optB88-vdW//rev-vdW-DF2 gives the reaction Mo((CH3)3CN)(NH)* → Mo((CH3)3CN)* + NH* on Mo/N-terminated β-Mo2N(001) (remark: this method puts whole depositions too far uphill; the program warned about an electronic state) a reaction energy (each species adsorbed separately) of 0.89 eV.
r²SCAN+rVV10//rev-vdW-DF2 gives the reaction CH3C(CH3)N* → CH3C(CH2)N* + H* on Mo(111) (remark: not checked against measurements) a reaction energy (each species adsorbed separately) of -0.63 eV.
RPBE//rev-vdW-DF2 gives the surface reaction Ti(C2H5)I3* → Ti(C2H4)I3* + H* on the Al-terminated γ-TiAl(110) surface (remark: this method puts whole depositions too far uphill) a reaction energy (each species adsorbed separately) of 0.23 eV.
RPBE//rev-vdW-DF2 gives the reaction Rh(acac)(cod)* → Rh(acac)* + cod* on Rh(111) (acac: acetylacetonate, cod: 1,5-cyclooctadiene) (remark: this method puts whole depositions too far uphill) a reaction energy (each species adsorbed separately) of 0.79 eV.